{"formula": "zinc hexafluorostannate (ZnSnF₆)", "sg": "#148", "xc": "r2SCAN meta-GGA", "ω_max [1/cm]": 644, "highest zone-center longitudinal optical phonon frequency [1/cm]": 637, "arithmetic mean of the phonon frequencies [1/cm]": 280, "Debye temperature from the first moment of the phonon density of states [K]": 537, "widest phononic band gap [1/cm]": 104, "zero-point vibrational energy [meV/atom]": 52.1}
{"formula": "TaW", "sg": "#74", "xc": "r2SCAN meta-GGA", "ω_max [1/cm]": 203, "arithmetic mean of the phonon frequencies [1/cm]": 152, "Debye temperature from the first moment of the phonon density of states [K]": 291, "widest phononic band gap [1/cm]": 0, "zero-point vibrational energy [meV/atom]": 28.2, "gravimetric heat capacity at constant volume (298 K) [J/(g K)]": 0.130}
{"formula": "defect chalcopyrite magnesium gallium selenide", "xc": "r²SCAN+rVV10", "ω_max [1/cm]": 313, "highest zone-center longitudinal optical phonon frequency [1/cm]": 313, "arithmetic mean of the phonon frequencies [1/cm]": 171, "Debye temperature from the first moment of the phonon density of states [K]": 329, "widest phononic band gap [1/cm]": 16, "zero-point vibrational energy [meV/atom]": 31.9}
{"formula": "CsTlO₂", "sg": "#166", "xc": "r2SCAN meta-GGA", "ω_max [1/cm]": 418, "arithmetic mean of the phonon frequencies [1/cm]": 196, "Debye temperature from the first moment of the phonon density of states [K]": 375, "widest phononic band gap [1/cm]": 13, "zero-point vibrational energy [meV/atom]": 36.4, "gravimetric heat capacity at constant volume (298 K) [J/(g K)]": 0.245}